When Asᵢ in c-boron nitride (N_defect = 1e20 cm^-3, charge state -1, free-carrier scattering omitted) is calculated with HSE06 (partly with r2SCAN force constants) + T-matrix and Boltzmann transport (remark: the same calculation in r2SCAN missed its lab check on dopants that give free carriers; the defect's scattering is probably a little low; from a small supercell, whose images affect the defect strongly), the LTC at 300 K with the defect modelled as massless and altering only the interatomic force constants is 371 W/(m·K).

We ran HSE06 (partly with r2SCAN force constants) + T-matrix and Boltzmann transport on Ru on C's site in 3C-SiC (F-43m) (neutral, 1e20 defects/cm³) (remark: the same calculation in r2SCAN missed its lab check; may not be converged in the phonon mesh; from a small supercell, whose images affect the defect strongly) and found that its phonon thermal conductivity kph at 300 K for a Casimir length of 20 nm is 29.5 W/(m·K), its phonon thermal conductivity kph at 300 K for a Casimir length of 100 nm is 65.0 W/(m·K) and its phonon thermal conductivity kph at 300 K for a Casimir length of 1000 nm is 110 W/(m·K).

When C on Si's site in diamond cubic Si (Fd-3m) (neutral, 1e20 defects/cm³) is calculated with PBEsol (partly with r2SCAN force constants) + T-matrix and Boltzmann transport (remark: the same calculation in r2SCAN missed its lab check), the phonon thermal conductivity kph at 300 K for a Casimir length of 20 nm is 12.3 W/(m·K), the phonon thermal conductivity kph at 300 K for a Casimir length of 100 nm is 25.0 W/(m·K) and the phonon thermal conductivity kph at 300 K for a Casimir length of 1000 nm is 48.6 W/(m·K).

We ran HSE06 (partly with r2SCAN force constants) + T-matrix and Boltzmann transport on Si_{Al} in cubic aluminum phosphide (N_defect = 1e20 cm^-3, charge state +1, free-carrier scattering omitted) (remark: the same calculation in r2SCAN missed its lab check on dopants that give free carriers; the defect's scattering is probably a little low) and found that its lattice thermal conductivity at 300 K with defect scattering from force-constant changes only is 88.0 W/(m·K).

When Er on Zn's site in ZnInGaO4 (R3m) (ordered model, charge +1, no free-carrier scattering, 1e20 defects/cm³, averaged over directions) is calculated with HSE06 (partly with r2SCAN force constants) + T-matrix and Boltzmann transport (remark: the same calculation in r2SCAN missed its lab check on dopants that give free carriers; the real, disordered material conducts heat much less well), the κL (300 K, defect mass perturbation only) is 20.3 W/(m·K).

We ran HSE06 (partly with r2SCAN force constants) + T-matrix and Boltzmann transport on Wᵢ in wurtzite aluminum nitride (defect charge q = 0, orientation-averaged) (remark: the same calculation in r2SCAN missed its lab check; from a small supercell, whose images affect the defect strongly) and found that its lattice thermal conductivity at 300 K for a defect concentration of 1 × 10¹⁷ cm⁻³ is 338 W/(m·K), its lattice component of the thermal conductivity at 300 K with 1 × 10¹⁸ defects per cm³ is 318 W/(m·K), its κL at 300 K with 1 × 10¹⁹ defects/cm³ is 221 W/(m·K) and its lattice heat conductivity for 1 × 10²⁰ defects per cubic centimetre at 300 K is 81.2 W/(m·K).

When Hᵢ in cubic boron phosphide (N_defect = 1e20 cm^-3, charge state -1, free-carrier scattering omitted) is calculated with PBEsol (partly with r2SCAN force constants) + T-matrix and Boltzmann transport (remark: the same calculation in r2SCAN missed its lab check on dopants that give free carriers; from a small supercell, whose images affect the defect strongly), the LTC at 300 K with the defect modelled as massless and altering only the interatomic force constants is 321 W/(m·K).

When H_{As} in zinc blende gallium arsenide (F-43m, No. 216) (neutral, off-site H, vacancy–interstitial-like, defect concentration 1×10²⁰ cm⁻³) is calculated with r2SCAN + T-matrix and Boltzmann transport (remark: this method missed its lab check; rough, as an atom is too loosely held to be harmonic), the κL (300 K, defect mass perturbation only) is 34.8 W/(m·K) and the lattice thermal conductivity at 300 K with defect scattering from force-constant changes only is 12.2 W/(m·K).

When Sn_{Zn} in wurtzite zinc oxide (P6₃mc, No. 186) (+2 charge state, excluding phonon scattering by free carriers, isotropic average) is calculated with HSE06 (partly with r2SCAN force constants) + T-matrix and Boltzmann transport (remark: the same calculation in r2SCAN missed its lab check on dopants that give free carriers; the defect's scattering is probably a little low; the change in the bonds probably reaches beyond the atoms calculated), the lattice thermal conductivity at 300 K for a defect concentration of 1 × 10¹⁷ cm⁻³ is 54.1 W/(m·K), the lattice component of the thermal conductivity at 300 K with 1 × 10¹⁸ defects per cm³ is 53.8 W/(m·K), the κL at 300 K with 1 × 10¹⁹ defects/cm³ is 51.1 W/(m·K), the lattice heat conductivity for 1 × 10²⁰ defects per cubic centimetre at 300 K is 37.8 W/(m·K) and the lattice thermal conductivity (LTC) with 1 × 10^21 defects/cm^3 at T = 300 K is 16.9 W/(m·K).

When Cuᵢ in magnesium oxide (Fm-3m, No. 225) (q = +1, without phonon-carrier scattering) is calculated with PBEsol (partly with r2SCAN force constants) + T-matrix and Boltzmann transport (remark: the same calculation in r2SCAN missed its lab check on dopants that give free carriers; the defect's scattering is probably a little low; may not be converged in the phonon mesh; rough, as an atom is too loosely held to be harmonic), the lattice thermal conductivity at 300 K for a defect concentration of 1 × 10¹⁷ cm⁻³ is 54.2 W/(m·K), the lattice component of the thermal conductivity at 300 K with 1 × 10¹⁸ defects per cm³ is 53.6 W/(m·K), the κL at 300 K with 1 × 10¹⁹ defects/cm³ is 49.5 W/(m·K), the lattice heat conductivity for 1 × 10²⁰ defects per cubic centimetre at 300 K is 33.0 W/(m·K) and the lattice thermal conductivity (LTC) with 1 × 10^21 defects/cm^3 at T = 300 K is 11.2 W/(m·K).

When H on O's site in rutile SnO2 (P42/mnm) (charge +1, no free-carrier scattering, 1e20 defects/cm³) is calculated with r2SCAN + T-matrix and Boltzmann transport (remark: this method missed its lab check on dopants that give free carriers; the defect's scattering is probably a little low; rough, as a distortion around the defect is nearly unstable), the lattice thermal conductivity perpendicular to the c axis at 300 K is 26.8 W/(m·K) and the phonon thermal conductivity parallel to the c-axis at T = 300 K is 39.9 W/(m·K).

We ran HSE06 (partly with r2SCAN force constants) + T-matrix and Boltzmann transport on Ca_{C} in cubic diamond (carbon) (net charge: -1, unpaired electrons: 1, free-carrier scattering omitted) (remark: the same calculation in r2SCAN missed its lab check on dopants that give free carriers; leaves out scattering by the defect's spin or reorientation; rough, as it's largely extrapolated to long waves; from a small supercell, whose images affect the defect strongly) and found that its lattice thermal conductivity (LTC) with 1 × 10^21 defects/cm^3 at T = 300 K is 139 W/(m·K).

When interstitial Na in alpha-Al2O3 (R-3c) (charge +1, no free-carrier scattering, 1e20 defects/cm³, averaged over directions) is calculated with HSE06 (partly with r2SCAN force constants) + T-matrix and Boltzmann transport (remark: the same calculation in r2SCAN missed its lab check on dopants that give free carriers; the defect's scattering is probably a little low), the phonon thermal conductivity kph at 300 K for a Casimir length of 20 nm is 11.0 W/(m·K), the phonon thermal conductivity kph at 300 K for a Casimir length of 100 nm is 18.1 W/(m·K) and the phonon thermal conductivity kph at 300 K for a Casimir length of 1000 nm is 27.1 W/(m·K).

We ran r2SCAN + T-matrix and Boltzmann transport on Sc_{In} in zinc blende indium arsenide (neutral, defect concentration 1 × 10²⁰ cm⁻³) (remark: this method missed its lab check; the host's gap nearly or wholly closes in this functional) and found that its phonon thermal conductivity kph at 300 K for a Casimir length of 20 nm is 2.84 W/(m·K), its phonon thermal conductivity kph at 300 K for a Casimir length of 100 nm is 5.62 W/(m·K) and its phonon thermal conductivity kph at 300 K for a Casimir length of 1000 nm is 10.2 W/(m·K).

When K_{In} in cubic indium oxide (S₆ site of the In sublattice, net charge -2, 1x10^20 defects per cm^3, ignoring scattering by free electrons and holes) is calculated with PBEsol (partly with r2SCAN force constants) + T-matrix and Boltzmann transport (remark: the same calculation in r2SCAN missed its lab check on dopants that give free carriers; the defect's scattering is probably a little low; rough, as an atom is too loosely held to be harmonic), the phonon thermal conductivity kph at 300 K for a Casimir length of 20 nm is 3.33 W/(m·K), the phonon thermal conductivity kph at 300 K for a Casimir length of 100 nm is 5.40 W/(m·K) and the phonon thermal conductivity kph at 300 K for a Casimir length of 1000 nm is 8.96 W/(m·K).

We ran r2SCAN + T-matrix and Boltzmann transport on Zn_{Zr} in baddeleyite (zirconia) (charge state -2, free-carrier scattering neglected, defect concentration 1 × 10²⁰ cm⁻³, directionally averaged) (remark: this method missed its lab check on dopants that give free carriers; the host's anharmonic force constants fit less well than usual) and found that its κL (300 K, defect mass perturbation only) is 10.7 W/(m·K).

We ran r2SCAN + T-matrix and Boltzmann transport on Sn_{Al} in zinc blende aluminum arsenide (F-43m, No. 216) (q = +1, without phonon-carrier scattering) (remark: this method missed its lab check on dopants that give free carriers; the defect's scattering is probably a little low) and found that its lattice thermal conductivity at 300 K for a defect concentration of 1 × 10¹⁷ cm⁻³ is 100 W/(m·K), its lattice component of the thermal conductivity at 300 K with 1 × 10¹⁸ defects per cm³ is 97.0 W/(m·K), its κL at 300 K with 1 × 10¹⁹ defects/cm³ is 78.2 W/(m·K), its lattice heat conductivity for 1 × 10²⁰ defects per cubic centimetre at 300 K is 39.2 W/(m·K) and its lattice thermal conductivity (LTC) with 1 × 10^21 defects/cm^3 at T = 300 K is 14.4 W/(m·K).

When Er on Si's site in β-Si3N4 (P63/m) (charge -1, no free-carrier scattering, 1e20 defects/cm³, averaged over directions) is calculated with HSE06 (partly with r2SCAN force constants) + T-matrix and Boltzmann transport (remark: the same calculation in r2SCAN missed its lab check on dopants that give free carriers; the defect's scattering is probably a little low; this method makes the pure crystal's conductivity far too high), the phonon thermal conductivity kph at 300 K for a Casimir length of 20 nm is 15.9 W/(m·K), the phonon thermal conductivity kph at 300 K for a Casimir length of 100 nm is 26.2 W/(m·K) and the phonon thermal conductivity kph at 300 K for a Casimir length of 1000 nm is 34.8 W/(m·K).

When As_{In} in wurtzite indium nitride (charge state +2, free-carrier scattering neglected, defect concentration 1 × 10²⁰ cm⁻³, directionally averaged) is calculated with PBEsol (partly with r2SCAN force constants) + T-matrix and Boltzmann transport (remark: the same calculation in r2SCAN missed its lab check on dopants that give free carriers; the defect's scattering is probably a little low; the host's gap nearly or wholly closes in this functional), the lattice thermal conductivity at 300 K with defect scattering from force-constant changes only is 66.5 W/(m·K).